DFT results

the gas-phase dissociative ionization e⁻ + Sn(OtBu)4 → Sn(OtBu)3 + OtBu⁺ (rearranged) + 2 e⁻ was studied in ωB97M-V//ωB97X-D3(BJ) (remark: not checked against measurements), where its thermochemical threshold Eth(0 K) equals 9.23 eV. the dissociative attachment of a free electron to AcOH (gas phase, products CH2C(O)OH⁻ and H) (parent molecule: acetic acid) was studied in B2GP-PLYP-D3(BJ)//ωB97X-D3(BJ) (remark: not checked against measurements), where its thermochemical threshold Eth(0 K) equals 2.40 eV.